Sn2SSe3 (space group P-6m2); DFT-LDA (remark: doubtful: it relaxed to a cell whose proportions differ from the given one's by over 8%); formation energy per atom: -0.21 eV/atom
Si4GeSn3 (space group P2); DFT-LDA; formation energy per atom: 0.12 eV/atom
tetragonal TiAl2SrO6 (space group P4/mmm); optB88-vdW (remark: doubtful: it includes the strain energy of another functional's geometry); formation energy per atom: -2.99 eV/atom
orthorhombic SnAg3Pt3Sb (space group Pmm2); DFT (PBE); formation energy per atom: -0.11 eV/atom
monoclinic ordered Cd0.875Hg0.125Se (space group Cm); PBEsol+D3 (remark: doubtful: it includes the strain energy of another functional's geometry); formation energy per atom: -0.49 eV/atom
orthorhombic MoSb2 (space group Pnnm); DFT (PBE); formation energy per atom: 0.19 eV/atom
tetragonal NiTiSi2 (space group P4/mmm); DFT (PBE); formation energy per atom: -0.51 eV/atom
cubic NbFeCaSrO6 (space group F-43m); DFT (PBEsol); formation energy per atom: -2.62 eV/atom
W6RhPt (space group P4/mmm); DFT (PBEsol); formation energy per atom: 0.05 eV/atom
orthorhombic InBPSb (space group Pmm2); DFT (PBE); formation energy per atom: 0.18 eV/atom
Ta3SbSe16I2 (space group F222); PET-OMat-S (machine-learned potential); formation energy per atom: -0.39 eV/atom
cubic Pb2Ge (space group Fm-3m); DFT-LDA; formation energy per atom: 0.18 eV/atom